Simulation summary

When dissociation of adsorbed cyclo[C(C(CH2)2)CH(O)CHC(CH2)CHCH] into cyclo[C(C(CH2)2)CH(O)CHC(CH)CHCH]* and H* on Ru(0001) is calculated with optB88-vdW//rev-vdW-DF2 (remark: not checked against measurements), the reaction energy (each species adsorbed separately) is 0.55 eV.